First-principles data

formula, symmetry, functional, remark, ω_max(Γ) [cm⁻¹]
Mn₄CuFeO₈, F4̄3m, CHGNet 0.3.0 (machine-learned potential), not the ground state; without LO-TO splitting, 487
Li₃BIn, Pm3̄m, GGA-PBE, without LO-TO splitting, 605